Calculated properties

| crystal | symmetry | system | method | remark | surface energy σ [J/m2] |
|---|---|---|---|---|---|
| hexagonal In3PdRh2Y3 | P-62m, no. 189 | (10-10) surface plane, d_slab = 19.4 Å | SCAN+rVV10 | doubtful: it includes the strain energy of another functional's geometry | 1.5 |